DFT results

gaseous Pt(OH)2F4 was studied in PW6B95-D3(BJ)//ωB97X-D3(BJ) (remark: the singlet is spin-contaminated, so the true gap may be twice this; strong spin-orbit coupling is left out), where its relative energy of the singlet (triplet taken as zero) equals 8.0 kJ/mol.